Q: What does r2SCAN+rVV10 give for the etch step (*O)3SiF + HF(g) + HF(g) → (*O)2SiF2 + *OH + HF(g) (HF breaking the Si-O back bond, with a second HF as the proton's relay) on (101) face of low cristobalite (SiO2) bearing 4.9 F atoms per nm² (A_cell = 1.63 nm²)?
A: The slab HOMO energy vs. vacuum after reaction, with any gas-phase product removed is -9.19 eV, the bottom of the slab's unoccupied states relative to vacuum at the end of the step, with any evolved gas removed is -2.15 eV and the change in supercell dipole along the outward surface normal, from the pre-reaction surface to the post-reaction surface free of gaseous products is 0.16 e Å.

Task: estimate the r2SCAN+rVV10 result for the etch step (*N)3Si(NH2) + HF(g) → (*N)3SiF + NH3(g) (HF replacing NH2, with a neighbouring group of the surface as the proton's relay) on amorphous Si3N4 with 4.3 NH2 and 4.3 NH per nm² (at the Si that starts bonded to N at 1.73, N at 1.73, N at 1.79 and N at 1.79 Å, whose 1.73 Å bond breaks, 1.16 nm² cell) (remark: one patch of a glass that a learned potential made; one site of one small amorphous model; the surface is metastable, as it has a lower form).
Answer: E_HOMO − E_vac of the slab before reaction -4.52 eV and lowest unoccupied level of the slab relative to the vacuum level before reaction -0.78 eV

Q: What does HSE06//r2SCAN+rVV10 give for Si(100)-(2×1), with one H on each dimer atom, after adsorbing 1.7 HCl per nm² (1.18 nm² cell) (remark: a rebuilt layer, which a real surface needn't reach; r2SCAN+rVV10 missed its lab check on level shifts)?
A: The highest occupied energy level of the slab with respect to vacuum is -5.87 eV and the LUMO level of the slab relative to vacuum is -3.95 eV.